Simulation summary

Task: estimate the MS0 result for a neutral v_Ge center (site 1 of 7) in Ge₇Si₅ (Pm) (cell size N_atoms = 24).
Answer: calculated energy gap between occupied and unoccupied states 0.000 eV